1. monoclinic HfO2, Os-for-Hf substitution (Os_Hf), total magnetization (μB): 1 for q = -1, 0 for q = -2: HSE (remark: such energies were too low in their lab check) vertical luminescence energy for conduction-band electron capture, initial defect charge -1 0.11 eV, vertical absorption energy for exciting an electron from the defect at charge -2 to the conduction band 2.26 eV